Computed values

EAM (force field) gives CuPtNi$_{2}$Al$_{2}$ intermetallic [No. 38] a Hill-averaged shear modulus G$_{H}$ of 34.34 GPa, a Young's modulus (Voigt–Reuss–Hill average) of 93.62 GPa, a ν (Hill average) of 0.363, a longitudinal wave velocity of the polycrystalline aggregate of 4.217 km/s, a v$_{t}$ (polycrystal) of 1.955 km/s and a Debye temperature Θ$_{D}$ from the average sound velocity of 277.1 K.
PET-OMat-S (machine-learned potential) predicts that Ti$_{3}$VSi$_{2}$N$_{2}$ [No. 164] has a Hill-averaged shear modulus G$_{H}$ of 104.3 GPa, a Young's modulus (Voigt–Reuss–Hill average) of 263.8 GPa, an elastic tensor component C$_{11}$ of 283.3 GPa, an elastic tensor component C$_{12}$ of 121.1 GPa, an elastic tensor component C$_{13}$ of 136.6 GPa and an elastic tensor component C$_{33}$ of 335.5 GPa.